ZnW2O6 [Pmn2_1, No. 31] was studied in r²SCAN+U, where its energy lowering from the trial's own spin structure to the most stable one found, whether collinear or non-collinear equals 0.0 meV per magnetic atom, its energy gain of noncollinear order at fixed geometry equals 0.0 meV per magnetic atom, its stabilisation energy of non-collinear magnetic order with respect to the lowest-energy collinear order equals 0.0 meV per magnetic atom, its energy gain of noncoplanar order over the lowest coplanar or collinear state equals 0.0 meV per magnetic atom, its stabilisation of the most favourable collinear or non-collinear magnetic structure with respect to FM equals 35 meV per magnetic atom and its magnetisation μ₀M with spins free to rotate equals 0.00 T.
BeAlVSiO6 [Pna2_1, No. 33] was studied in r²SCAN+U, where its G-modulus equals 152 GPa and its E equals 377 GPa.
Sc2FeCoRu2Sb2 [P-4m2, No. 115] was studied in r2SCAN, where its net magnetization equals 0.00 μB per atom.
BaTh2P2Se2 [I-4, No. 82] was studied in r²SCAN+rVV10, where its net magnetization equals 0.00 μB per atom.